## Ca2Au6Sb (space group P-3m1)
r²SCAN results
computed VBM–CBM gap: 0.0 eV

## CdZn3S2Se2 (space group No. 8), (010) surface, 7.9 Å film
r²SCAN+D4 results
computed VBM–CBM gap: 2.4 eV

## MgHgZn2S4 (space group No. 160), (11-20) surface, 3.9 Å film
HSE results
computed VBM–CBM gap: 3.6 eV

## ZrPd4Zn5 (space group No. 123), (110) surface, 6.5 Å film
HSE results
computed VBM–CBM gap: 0.0 eV